Simulation summary

At the RPBE level, Cu substituting for Ir at the coincidence interface of IrAl(110) with Ta-terminated WC-type TaN(0001) (one solute atom per 1.14 nm², matched at 9:16 surface cells, rotated by 5.9°, TaN strained by -0.4% and -4.2%) (remark: not checked against measurements; an idealized interface, with no sites tried inside the TaN) shows a segregation energy from a substitutional site in bulk IrAl (negative if bound) (most stable site) of 0.04 eV.

According to r2SCAN, IrAl(110)/SiO2(0001) coincidence interface (α-quartz, O-terminated), Co on Ir site (substituting for Ir 1.6 Å from the interface plane, one solute atom per 1.27 nm², matched at 10:6 surface cells, rotated by 0°, SiO2 strained by 1.4% and -0.6%) (remark: not checked against measurements; an idealized interface, with no sites tried inside the SiO2; the partner has distorted; the host has moments that may be an artifact) has a segregation energy from a substitutional site in bulk IrAl (negative if bound) of 0.21 eV.

According to r2SCAN, Mo substituting for Ir at the Σ3 (112)[1-10] symmetric tilt grain boundary in CsCl-type IrAl (substituting for Ir 1.4 Å from the boundary plane, one solute atom per 0.88 nm²) (remark: not checked against measurements) has a segregation energy from a substitutional site in bulk IrAl (negative if bound) of 0.50 eV.